{"formula": "monoclinic HfTi2Nb3N6", "sg": "C2/m", "case": "-2% uniaxial strain parallel to [001]", "xc": "SevenNet-0 (machine-learned potential)", "energy relative to the unstrained cell [meV/atom]": 2.505, "uniaxial stress, positive in tension [GPa]": -3.500}